A C atom (in a molecule with no bond to the surface; bonded to 3 H and C; 0.7 Å below the adsorbate-free surface's top heavy atom; one of 2 alike) of intact adsorbed (3-aminopropyl)triethoxysilane on non-crystalline SiO2 carrying 4.1 OH per nm² of surface (areal coverage of 0.69 per square nanometer) was studied in r2SCAN ΔSCF on r2SCAN+rVV10 geometries (remark: not checked against measurements; one small patch, and a learned potential made the glass; the surface is metastable, as it has a lower form), where its core-level C 1s binding-energy shift (relative to C bonded to 3 H and C in gaseous APTES) equals -0.14 eV and its initial-state part of the C 1s shift (relative to C bonded to 3 H and C in gaseous APTES) equals 0.71 eV.

Within DFT-r2SCAN, a Zn atom (bonded to 4 O; 2.57 Å from the defect) at interstitial H (charge -1; as a hydroxyl; nearest metals Zn at 2.6 Å, Zn at 2.7 Å, In at 3.0 Å, Ga at 3.5 Å and In at 3.8 Å) in low-density a-InGaZnO4 (ρ = 4.75 g/cm³) (remark: not checked against measurements; a learned potential made the glass; the structure isn't a minimum in HSE06; metals trap two of the electrons, and in HSE06 such forms are almost never as stable as charge +1; includes a lasting rearrangement of the glass; without the cell's charged background, about 0.2 eV higher per unit of positive charge; with the core hole its sign may differ) is found to have an initial-state Zn 1s binding-energy shift (relative to its element's mean in the defect-free film) of -0.04 eV and an initial-state Zn 1s binding-energy shift (relative to the same atom without the defect) of 0.10 eV.

Within LC-ωPBE, Ge dangling bond with two Ge and one O back bonds near the Ge(001)/HfO2 interface (0.4 Å into the Ge from interface 2, the lower (001) face of Ge against HfO2, total charge 0, reaction: among the atoms of Ge• + HF, a step that breaks Ge-O, O-Hf, O-Hf, O-Hf, Hf-O, Hf-O, Hf-O, O-Hf, O-Hf, O-Hf, O-H and Hf-F and forms Ge-F and Ge-H) (remark: one path at one site in one model; the start was held apart, and is no minimum; may include a change elsewhere in the stack; the path dips below its start; not checked against measurements) is found to have an energy of the initial state relative to the neutral dangling bond alone and HF in the gas of -0.60 eV.

a regular O atom (as a self-trapping site) near the interface of amorphous HfO2 on amorphous SiO2 (4.6 Å into the amorphous HfO2 from interface 2, at a site bonded to 2 Hf, Fermi level at the VBM of amorphous HfO2) was studied in HISS (remark: one site in one model; the defect moves or rebonds away from this site; not converged with the cell's size; not checked against measurements), where its formation energy from the neutral site as built (charge +3) equals -3.94 eV and its formation energy from the neutral site as built (charge +2) equals -2.59 eV.

the surface reaction SiH3I_ads → SiH2I_ads + H_ads on NiSi(010) terminated by both Ni and Si atoms (axis convention b < a < c) was studied in optB88-vdW//rev-vdW-DF2 (remark: not checked against measurements), where its reaction energy (each species adsorbed separately) equals -0.60 eV.

Within r2SCAN+rVV10, the band of the Al-O stretch of OH bonded to two Al (mixed with the symmetric Mo-F stretch of F bonded to Mo; 3 modes per cell) at the reacting site after the step O-H* + MoF6 → O-MoF5* + HF on surface-hydroxylated α-Al2O3(0001) with bridge-bonded OH at an areal density of 15.3 nm⁻² (cell covering 1.4 square nanometres) (remark: such values missed their lab check in r2SCAN+rVV10; the product may have lower forms; less sure, as it couples to atoms that were held) is found to have a harmonic wavenumber of the band's lowest mode of 685 cm-1, a harmonic wavenumber of the band's highest mode of 708 cm-1, a harmonic wavenumber (as seen by a field normal to the surface) of 688 cm-1 and a harmonic wavenumber (as seen by a field parallel to the surface) of 697 cm-1.

Within r2SCAN with semicore states, a Ga atom (bonded to 4 O at 1.83 to 1.87 Å) in amorphous In-Ga oxide (In:Ga = 1:2) (defect-free, quenched sample 5) (remark: such values missed their lab check; a learned potential made the glass) is found to have a quadrupole coupling C_Q of ⁷¹Ga of 28.0 MHz.

A Ga atom (with a share of the trapped electrons; neighbours O at 1.86, 1.87 and 1.92 Å; nearest metal Ga at 2.43 Å; 2.77 Å from the defect) at an O vacancy (charge 0; the missing O was bonded to 3 Ga; nearest metals Ga at 1.4 Å, Ga at 2.2 Å, Ga at 2.8 Å, Zn at 3.3 Å and Ga at 3.3 Å) in a-GaZnO (Ga:Zn = 2:1) was studied in DFT-r2SCAN (remark: a learned potential made the glass), where its gain of s electrons in the atom's sphere (relative to the same atom without the defect) equals 0.10.

Ru incorporated on the Al sublattice in luzonite-type Ga0.75Al0.25As (ordered alloy, under the most favorable growth conditions for the defect, Δμ_Ru = -0.6 eV and Δμ_Al = -0.88 eV relative to the elemental phases) was studied in r2SCAN with HSE06 band edges (remark: not checked against measurements), where its formation energy with Fermi level at valence band top (charge +2) equals 2.08 eV, its formation energy with Fermi level at valence band top (charge +1) equals 1.50 eV, its formation energy with Fermi level at valence band top (charge 0) equals 2.33 eV, its formation energy with Fermi level at valence band top (charge -1) equals 3.58 eV, its formation energy with Fermi level at valence band top (charge -2) equals 5.17 eV and its formation energy with Fermi level in mid gap equals 2.33 eV.

Within DFT-r2SCAN, polar orthorhombic (Pca21) HfO2 with K on 6.25% of the cation sites and compensating vacancies on 4.69% of the O sites (stress-free, one quasi-random Hf30K2O61 cell, single domain, axis 1 the long one and 3 along the polarization as counted from fluorite) (remark: not checked against measurements; the polar phase is strongly distorted) is found to have an elastic constant C11 of 305 GPa, an elastic constant C22 of 349 GPa, an elastic constant C33 of 352 GPa, an elastic constant C23 of 114 GPa, an elastic constant C13 of 91 GPa and an elastic constant C12 of 110 GPa.

the reaction Ti(N(CH3)2)2Cl2* → Ti(N(CH3)2)2Cl* + Cl* on Si/Ti-terminated C54-TiSi2(131) (axes a < b < c) was studied in RPBE//rev-vdW-DF2 (remark: the saddle has no imaginary mode on a rigid slab; it probably has a faster way to split), where its activation barrier from the adsorbed reactant equals 0.33 eV and its energy of the transition state relative to the gas-phase reactant equals -0.58 eV.

Within harmonic transition-state theory on rev-vdW-DF2, the surface reaction Mo(C6H6)(CO)3* → Mo(cyclo[CCHCHCHCHCH])(CO)3* + H* on Mo(110) with a preadsorbed CO coverage of 9.1 per nm² (1.75 nm² of surface per periodic cell) (remark: this method missed its lab check on clean surfaces' barriers; the barrier may be too high, as the path starts above the reactants' lowest state; any barrier to entering the layer is left out; may be too fast, as any rise to the separated fragments isn't counted) is found to have a log10 of the reaction probability per collision from the gas (300 °C, if the layer doesn't block it) of 0.0.

Within transition-state theory on PBEsol, one Bi adatom at the A step of Ru(0001), the step with a square microfacet (remark: the same calculation in r2SCAN+rVV10 missed its lab check on barriers) is found to have a rate per path of hopping along the step's foot (25 °C) of 20000 s⁻¹, a rate per path of hopping along the step's foot (100 °C) of 830000 s⁻¹, a rate per path of hopping along the step's foot (250 °C) of 5.7e+07 s⁻¹ and a rate per path of hopping along the step's foot (400 °C) of 6e+08 s⁻¹.

An ordered monolayer of the amine C8H19N (R-NH2 → RNH2*, R = octyl) on bare θ-TaN(0001), ending in Ta (3.84 molecules per nm², 2 per cell) was studied in r2SCAN+rVV10 on rev-vdW-DF2 geometries (remark: not checked against measurements), where its work function of the uncoated surface equals 5.24 eV.

Within DFT-r2SCAN, interstitial Mn at the 90° Shockley partial in Si (space group Fd-3m) (Burgers vector 1/6⟨112⟩, line along ⟨110⟩, glide plane (111), core structure: glide set, with the double-period reconstruction, one defect per 15.4 Å of line) is found to have a distance from Mn to its nearest atom (at the core, charge +1) of 2.41 Å, a Löwdin charge of Mn (at the core, charge +1) of 0.87 e, a Hirshfeld moment of Mn (at the core, charge +1) of 3.51 μB, a distance of its best site from the core's centre (charge +1) of 2.1 Å and an excess Voronoi volume of its best site in the clean core (charge +1) of 0.2 %.

Within rev-vdW-DF2, the reaction CH3CH(CH3)OH* → CH3CH(CH2)OH* + H* on Rh(111) precovered with 1.9 acac per nm² (1.57 nm² cell, acac: acetylacetonate) (remark: this method missed its lab check on clean surfaces' barriers; any barrier to entering the layer is left out) is found to have an energy of the transition state relative to the gas-phase reactant of -0.29 eV.

Ni(PF3)* → Ni* + PF3* on the Al-terminated (100) surface of NiAl was studied in r2SCAN+rVV10//rev-vdW-DF2 (remark: the same calculation in rev-vdW-DF2 missed its lab check; only an estimate, as no saddle converged), where its activation barrier from the adsorbed reactant equals 1.34 eV.

An O atom (bonded to 2 In and 1 Ga; to 3 In and 1 Ga without the defect; 2.72 Å from the defect) at an O vacancy (charge +2; the missing O was bonded to 4 In; nearest metals In at 2.2 Å, In at 2.4 Å, In at 2.6 Å, In at 2.7 Å and In at 3.5 Å) in a-InGaO (In:Ga = 2:1) was studied in HSE06 on r2SCAN geometries (remark: such values missed their lab check; a learned potential made the glass), where its quadrupole coupling C_Q of ¹⁷O equals -3.78 MHz.

Within r2SCAN on HSE06 geometries, Ag on Zn's site next to Li on Zn's site in wurtzite ZnO (space group P63mc) (charge 0, spin 1, about Cs symmetry, nucleus: O with 3 Zn at 1.95 to 1.99 Å and 1 Ag at 2.12 Å, 2.12 Å from the atom with the most spin, mean of 2 alike) (remark: in a test radical the isotropic part was over 25% off the all-electron value) is found to have an isotropic ¹⁷O hyperfine coupling a of -13.4 MHz and an axial ¹⁷O hyperfine coupling b (A∥ = a + 2b) of -9.35 MHz.

Mg on Ga's site next to S on O's site in β-Ga2O3 (space group C2/m) (charge +1, on the Ga site with 6 O at 1.94 to 2.07 Å and the O site with 3 Ga at 1.84 to 1.94 Å, atom: O with 1 S at 1.70 Å and 2 Ga at 1.96 to 2.18 Å, 1.7 Å from the defect) was studied in PBEsol ΔSCF on r2SCAN geometries (remark: such values missed their lab check), where its core-level O 1s binding-energy shift (relative to the same site in the perfect crystal) equals 2.07 eV and its core-level O 1s binding-energy shift (relative to the mean over O's sites in the perfect crystal) equals 1.86 eV.

A Zn atom (bonded to 4 O; 3.38 Å from the defect) at interstitial H (charge -1; as a hydroxyl; nearest metals Zn at 2.2 Å, Zn at 2.4 Å, Zn at 2.5 Å, Zn at 2.6 Å and Zn at 2.7 Å) in amorphous Ga-Zn oxide (Ga:Zn = 1:2) was studied in HSE06 on r2SCAN geometries (remark: such values missed their lab check; a learned potential made the glass; metals trap two of the electrons, and in HSE06 such forms are almost never as stable as charge +1; includes a lasting rearrangement of the glass), where its quadrupole coupling C_Q of ⁶⁷Zn equals 28.9 MHz.

Within DFT-r2SCAN, interstitial O in ZrSi2 (space group Cmcm) (most stable site, O next to 1 Si and 1 Zr) is found to have a vibrational energy ħω of O in the fixed host (lowest of three modes) of 26 meV, a vibrational energy ħω of O in the fixed host (middle of three modes) of 64 meV and a vibrational energy ħω of O in the fixed host (highest of three modes) of 92 meV.

An O atom (neighbours Ga at 1.92 Å (which has 4 O), Ga at 1.99 Å (5 O), In at 2.29 Å (5 O), In at 2.49 Å (5 O); 2.53 Å from the defect) at an O vacancy (charge +2; the missing O was bonded to 2 In and 2 Ga; nearest metals Ga at 2.1 Å, In at 2.3 Å, Ga at 2.4 Å, In at 2.7 Å and Ga at 3.3 Å) in amorphous In-Ga-Zn oxide (In:Ga:Zn = 2:3:1) (1 eV broadening, energy scale calibrated to ZnO's measured peak) was studied in r2SCAN with half a core hole (remark: not checked against measurements; a learned potential made the glass), where its peak cross-section of the O K-edge absorption (1st of 2 peaks) equals 1.57 Mb and its peak cross-section of the O K-edge absorption (2nd of 2 peaks) equals 0.88 Mb.

Vacancy-mediated migration of Be in Ta2AlC (space group P63/mmc, #194) (Al-site substitutional–vacancy pair, vacancy also on the Al site) was studied in RPBE on r2SCAN geometries (remark: the same calculation in r2SCAN missed its lab check; diffusion in real samples may be far faster), where its activation energy of diffusion with equilibrium vacancies (against bulk Al) equals 3.43 eV.